r²SCAN+rVV10 predicts that BiTeS(001) surface (C2/m) (outermost layer Bi, subsurface TeS) has an outward relaxation of surface Bi atoms relative to the slab center of -0.16 angstrom.
DFT (r2SCAN) gives lithium copper vanadate(123) surface (Imma) (outermost layer O, subsurface half a plane of Li, V, 2 O, O, O, LiCu₂ and O) an outward relaxation of surface O atoms relative to the slab center of -0.11 angstrom.
DFT (r2SCAN) gives La₃Ag(100) surface (P4/mmm) (outermost layer half a plane of La, subsurface LaAg) an outward relaxation of surface La atoms relative to the slab center of -0.24 angstrom.
DFT (r2SCAN) predicts that Ca₃Cu₄Al₂(010) surface (C2/m) (outermost layer Ca₃Cu₄Al₂, subsurface Ca₃Cu₄Al₂) has an outward relaxation of surface Al atoms relative to the slab center of -0.08 angstrom and an outward relaxation of surface Cu atoms relative to the slab center of -0.18 angstrom.
DFT (r2SCAN) predicts that ThPtSn(100) surface (F4̄3m) (outermost layer half a plane of Pt, subsurface ThSn) has an outward relaxation of surface Pt atoms relative to the slab center of -0.67 angstrom.
DFT (r2SCAN) predicts that Pd₅ZnP(101) surface (P4/mmm) (outermost layer half a plane of Pd, subsurface Pd and Pd) has an outward relaxation of surface Pd atoms relative to the slab center of -0.21 angstrom.
r²SCAN+rVV10 predicts that rock-salt lead(II) telluride(111) surface (Fm3̄m) (outermost layer half a plane of Te, subsurface Pb) has an outward relaxation of surface Te atoms relative to the slab center of 0.02 angstrom.
DFT (r2SCAN) predicts that the (10-10) surface of Nb2NiAl3 (P63/mmc) (ending in Nb2Al over 2 Al) has an outward relaxation of surface Nb atoms relative to the slab center of -0.27 angstrom and an outward relaxation of surface Al atoms relative to the slab center of 0.09 angstrom.
DFT (r2SCAN) gives GdNiP(101̄4) surface (P6₃/mmc) (outermost layer NiP, subsurface 2 Gd) an outward relaxation of surface Ni atoms relative to the slab center of -0.21 angstrom and an outward relaxation of surface P atoms relative to the slab center of -0.16 angstrom.
DFT (r2SCAN) gives CaZn₃F₈(010) surface (Cm) (outermost layer CaZn₃F₈, subsurface CaZn₃F₈) an outward relaxation of surface Ca atoms relative to the slab center of -0.24 angstrom.
DFT (r2SCAN) gives T′-phase lanthanum copper oxide(103) surface (outermost layer half a plane of O, subsurface O and La) an outward relaxation of surface O atoms relative to the slab center of -0.53 angstrom.
r²SCAN+U gives CaMo₂O₄(100) surface (Fd3̄m) (outermost layer half a plane of Mo, subsurface 2 O) an outward relaxation of surface Mo atoms relative to the slab center of -0.45 angstrom.
DFT (r2SCAN) gives the (0001) surface of BaPt3Au2 (P6/mmm) (ending in half a plane of BaAu2 over 3 Pt) an outward relaxation of surface Ba atoms relative to the slab center of -0.52 angstrom and an outward relaxation of surface Au atoms relative to the slab center of -0.02 angstrom.
DFT (r2SCAN) predicts that LaIrSi(110) surface (P2₁3) (outermost layer La, subsurface LaIrSi) has an outward relaxation of surface La atoms relative to the slab center of -0.30 angstrom.
DFT (r2SCAN) predicts that SrMgSi₂P₄(100) surface (I4̄) (outermost layer P, subsurface P and SrMgSi₂) has an outward relaxation of surface P atoms relative to the slab center of 0.16 angstrom.
DFT (r2SCAN) predicts that long-period superstructure epsilon-Cu₃Sn(010) surface (outermost layer Sn, subsurface Cu, 2 Cu, 2 Cu, Cu, Sn, Sn, Cu, 2 Cu, 2 Cu and Cu) has an outward relaxation of surface Sn atoms relative to the slab center of 0.05 angstrom.